GGA-PBEsol gives the La_C defect in 4H-silicon carbide (4H polytype, C site of h type, +2 charge state, 1 unpaired electron, La moved off the substitutional position) (remark: from a small supercell, whose images affect the defect strongly; sensitive to a small gap between the defect's levels) a La–Si stretching force constant for the 4th nearest Si among the neighbors of La and of its initial site of 9.9 eV/Å² and a La–C stretching force constant for the 4th nearest C among the neighbors of La and of its initial site of 1.2 eV/Å².